First-principles data

crystal  symmetry  theory  energy of formation [eV per atom]  experiment
In$_{2}$Se$_{5}$  #12  r2SCAN+rVV10  -0.43  -
ZnSeO4  Cmcm  r2SCAN meta-GGA  -1.03  ZnSeO4 (phase not stated): formation enthalpy -674 kJ/mol
ε-Fe2N-type tungsten hemicarbide  -  r2SCAN meta-GGA  0.01  W2C (phase not stated): formation enthalpy -26 kJ/mol, or -0.0898 eV/atom (298 K)
Ca3Al2Si3O12  Ia-3d  r2SCAN meta-GGA  -3.31  formation enthalpy -6642.9 kJ/mol (grossular, 298 K)